At the r²SCAN+U level, the (01-1) surface of pyroxmangite (manganese metasilicate) shows a γ_surf of 0.73 J/m^2.
At the r2SCAN meta-GGA level, the (10-13) surface of ScRh2In (P63/mmc) shows a γ_surf of 1.31 J/m^2.
According to r²SCAN+rVV10, LuHf3NiRh3Bi4(10-11) surface (R3m, #160) (spin-paired calculation) (remark: may be polar) has a γ_surf of 1.68 J/m^2.
At the r2SCAN meta-GGA level, the (100) surface of PtSiP4 (P21/c) (remark: may be polar) shows a γ_surf of 1.03 J/m^2.
At the r2SCAN meta-GGA level, manganese selenide(10-11) surface (P63/mmc, #194) shows a γ_surf of 0.55 J/m^2.
According to r²SCAN+rVV10, Cs2Nb(O2)F5(111) surface (Fmm2, #42) has a γ_surf of 0.13 J/m^2.
According to r2SCAN meta-GGA, the (101) surface of HfZrO (P21/c) has a γ_surf of 2.08 J/m^2.
According to r2SCAN meta-GGA, the (001) surface of Ir5Sn6Bi (I4mm) has a γ_surf of 1.07 J/m^2.
According to r2SCAN meta-GGA, Sc4SiTe3(010) surface (P2/c, #13) has a γ_surf of 0.63 J/m^2.
At the r2SCAN meta-GGA level, CdZnSb4(110) surface (P41, #76) shows a γ_surf of 0.46 J/m^2.
At the r2SCAN meta-GGA level, Ag2Ti4O9(0001) surface (P-3c1, #165) shows a γ_surf of 0.98 J/m^2.
At the r2SCAN meta-GGA level, Ta2W3Si10(15-1) surface (C2/m, #12) shows a γ_surf of 1.97 J/m^2.